Computed values

We ran DFT (r2SCAN) on the (110) surface of RuGe (Pm-3m) (8.6 Å film) and found that its workfunction is 4.77 eV.